DFT results

Formula	System	Method	Remark	Result
NH₂/NH-terminated amorphous Si₃N₄ (4.3 NH₂/nm², 4.3 NH/nm²)	reaction Mo(CO)6 → MoC6O6(NH2)* (in which the surface's Si-N bond parts, with what it took from the surface in brackets) at a full inhibitor layer of 1,2,4-triazole (bound by triazole + NH2* → C2H2N3* + NH3; 3.4 per nm²), 1.16 nm² surface unit cell	rev-vdW-DF2//r2SCAN+rVV10	not checked against measurements; its edge-sharing tetrahedra may be unusually reactive; one patch of a glass that a learned potential made; the slab has a lower form	transition-state energy relative to the separated reactants 1.43 eV; activation energy from the adsorbed state 1.96 eV; shift of the transition-state energy by the inhibitor, inhibited less uninhibited surface, each at its best site 0.39 eV; energy of the adsorbed products relative to the separated reactants -0.15 eV
gaseous CoCl(NH2)⁺	quintet, cation of: amidochlorocobalt	r2SCAN-D4//ωB97X-D3(BJ)	the triplet is spin-contaminated, so the true gap may differ much; a ground state's spin is unsure	triplet–quintet electronic energy gap, E(triplet) − E(quintet) 0.33 eV
gas-phase dissociative electron attachment e⁻ + WCp → W + Cp⁻	-	r2SCAN-D4//ωB97X-D3(BJ)	not checked against measurements; a ground state's spin is unsure; a structure keeps a stray imaginary mode	thermodynamic threshold (T = 0 K) 1.49 eV
extra S atom on the surface of free-standing pentagonal monolayer PdS₂	-	dielectric-dependent range-separated hybrid r2SCAN	such values missed their lab check	(0/−) CTL above the VBM 2.77 eV; (0/−) CTL below the CBM -0.01 eV; vacuum-aligned ε(0/-1) -3.76 eV
SiF₄/amorphous SiO₂ adsorption system, dried surface with strained, exposed silicon and 1.4 free OH per nm²	intact molecule, surface coverage 0.69 nm^-2	r2SCAN+rVV10	one small patch, and a learned potential made the glass; the surface is metastable, as it has a lower form; at best metastable, as a reacted form is lower in r2SCAN+rVV10	minimum nonbonded Si(ads)···O(surf) distance 2.85 Å; maximum adsorption-induced Si–F bond length change 0.012 Å
amorphous indium gallium zinc oxide with an atomic ratio of In:Ga:Zn = 3:1:1	O atom (neighbours Ga at 1.84 Å (which has 4 O), In at 2.08 Å (5 O), In at 2.16 Å (6 O)), pristine structure from quench run 4, 1 eV line broadening, absolute energy scale set by the measured peak of ZnO	r2SCAN with half a core hole	not checked against measurements; a learned potential made the glass	cross section at the 1st of 3 maxima in the O K-edge NEXAFS spectrum 0.96 Mb; peak absorption cross section at the oxygen K edge (2nd peak out of 3) 0.96 Mb; O K-edge XANES intensity at the top of peak 3 of 3 (as a cross section) 0.77 Mb
magnesium oxide	B-on-Mg substitution, 1E20 defects/cm3 of charge -1, B relaxes away from the ideal site, phonon scattering by carriers not included	r2SCAN + T-matrix and Boltzmann transport	this method missed its lab check on dopants that give free carriers; the defect's scattering is probably a little low	κ_L at 200 K 51.1 W/m-K; κ_L at 400 K 28.4 W/m-K; κ_L at 600 K 19.4 W/m-K
180° domain wall on (010) in ferroelectric orthorhombic Pca2_1 ZrO₂ with Gd substituted for Zr at the wall	tetragonal mode in antiphase across the wall, in-register polar layers (Pbca-like), -1 charge state, defect position (0, 0, 0) in nonpolar parent cell units, one defect every 54 Å² of wall, wall motion via oxygen crossing the cation layer	r2SCAN+rVV10	not checked against measurements; uncorrected for its images' field, which can attract the wall	E_a for the wall step through the defect, easier direction 0.700 eV; E_a for the wall step through the defect, harder direction 0.746 eV; overall energy barrier for the domain wall to pass the defect, easier direction 0.708 eV; overall energy barrier for the domain wall to pass the defect, harder direction 0.756 eV